Simulation summary

Q: What does r2SCAN+rVV10 give for a Hf atom (bonded to 3 N and 5 C) of intact adsorbed HfCp(NMe2)3 on pristine Cu(100) (surface coverage 0.99 nm⁻²)?
A: The shortest bond length Hf-N is 2.09 Å, the longest bond length Hf-N is 2.16 Å, the shortest bond length Hf-C is 2.57 Å, the longest bond length Hf-C is 2.59 Å and the height above the adsorbate-free surface's top heavy atom is 2.9 Å.